Calculated properties

InGa2AlN2P2 in Pm
functional: PET-OMAD-S (machine-learned potential)
energy of mixing ΔE_mix (reference states: Ga3AlN2P2 and In3AlN2P2, both in space group R3m): -32.44 meV per atom